Computed values

At the PBEsol level, Ti substituting for Si at the (011) twin boundary in MnP-type NiSi (1.51 solute atoms per nm²) (remark: not checked against measurements; the solute's site lies off the boundary plane) shows a segregation energy from the same sort of site in bulk NiSi (negative if bound) (most stable site) of 0.07 eV.